r²SCAN+rVV10 with HSE06 band edges predicts that a SrWO4(001)/Ta3N5(110) junction has a valence band offset ΔE_v (positive if lower in Ta3N5) of -2.69 eV and a conduction band offset ΔE_c (positive if lower in Ta3N5) of 1.03 eV.

r²SCAN+rVV10 with HSE06 band edges gives a Si3Ge(112) [diamond structure (110)]/Y2O3(110) junction a valence band offset ΔE_v (positive if lower in Y2O3) of 3.62 eV and a conduction band offset ΔE_c (positive if lower in Y2O3) of -1.24 eV.